| Crystal | Symmetry | System | Functional | Remark | Result | observed |
|---|---|---|---|---|---|---|
| MgNi2Sb | Fm-3m | (331) surface, no spin | r2SCAN meta-GGA | perhaps lowered by a distortion | surface energy σ 0.87 J m-2 | - |
| trirutile CuTa2O6 | - | - | r2SCAN meta-GGA | - | calculated band gap 0.51 eV | CuTa2O6 (phase not stated): band gap 2.4 eV (approximate) |
| Hf4N | Pm-3m | - | the Boltzmann equation for a metal (r2SCAN, scaled by Ziman's formula, with PBEsol's spin-orbit correction) | - | Ziman resistivity ρe-ph at T = 77 K 6.34 μΩ·cm | - |
| Cu2CdSiTe2S2 | Fmm2 | - | r2SCAN meta-GGA | - | bulk elastic modulus 62 GPa | - |
| SrPtGe2 | Immm | - | r2SCAN meta-GGA | - | V/N 21.1 Å3/atom | - |
| SrCaLaBiO6 | P21 | (11-2) surface | r2SCAN meta-GGA | may be polar | surface energy σ 1.17 J m-2 | - |
| chalcopyrite BeSnAs2 | I-42d | (116) surface | r2SCAN meta-GGA | - | surface energy σ 0.90 J m-2 | - |
| Na2PdP | Cmcm | wavelength: 633, thickness: 10 | DFT (PBEsol) | - | smallest principal value of ħω_p 1.41 eV; intermediate principal plasma energy normalized to the largest 0.86; reflectivity at 633 nm 34 %; negative of the ratio of the real to the imaginary part of the permittivity at 633 nm 0.00; L* colour parameter 62; CIE a* 8 | - |